crystal  symmetry  case  method  remark  result
Pt5Ge  C2/m  (13-1) surface  r²SCAN  -  surface energy 1.23 J/m²
SnGeO₄  Cmmm, no. 65  -  a thermal average over PBEsol's bands (fitted to HSE06's)  -  electrons' conductivity mass on HSE06's bands 0.240 mₑ
Al₄GaSb₅  Imm2, no. 44  -  r²SCAN  -  density 4.45 g/cm³; energy above competing phases 2 meV/atom; cohesive energy 3.25 eV/atom
CrMgRaF₇  P2₁/c, no. 14  -  r2SCAN+U  the magnetic order is undecided  largest atomic moment 2.37 μB; magnetisation 0.26 T; lead of parallel spins over the best other order 0.0 meV per magnetic atom
LaRh2Si2  I4/mmm  -  r²SCAN  -  volume 17.6 Å³ per atom
Rh₁₄Sr₅B₁₀  Fmmm, no. 69  -  r²SCAN  -  magnetic moment 0.00 μB per atom
Co₈N(111)  Fm3̄m, no. 225  -  r²SCAN  -  surface energy 2.01 J/m²
BiMgK  P4/nmm, no. 129  -  r²SCAN  -  lattice thermal conductivity in its best direction at 300 K by the Boltzmann equation in r2SCAN 3.70 W/(m K)
Zr₂K₂O₅  Pnna, no. 52  -  r2SCAN+rVV10  -  magnetic moment 0.00 μB per atom
Mg2MnF6  P42/mnm  -  r2SCAN+U  -  lowest optical vibration at Γ 71 cm⁻¹
chromium gallium carbide (Cr₂GaC)  P6₃/mmc, no. 194  -  r²SCAN  -  volume 11.9 Å³ per atom
Cd₄Er(121)  Imma, no. 74  -  r²SCAN  -  surface energy 0.78 J/m²
Al2TeSe  R3m  -  HSE06  -  calculated band gap 1.71 eV
Ni₂ScSi₂(001)  I4/mmm, no. 139  non-spin-polarized  r²SCAN  -  surface energy 1.93 J/m²
Cu9S5  R-3m  -  r2SCAN+rVV10  -  contrast of the reflectance between polarisations at 633 nm 4 points
HgZn3Se4  Pmn21  (110) surface  r²SCAN  -  surface energy 0.30 J/m²